DFT-HSE06 predicts that PtAgGa6 in P-6m2 has a calculated band gap of 0.00 eV.
MACE-MPA-0 (machine-learned potential) gives C1 V2 in P-3m1 (shear strain of +1.8% between the [0001] and [1-100] directions) an energy relative to the unstrained cell of 0.607 meV/atom and a shear stress of 0.967 GPa.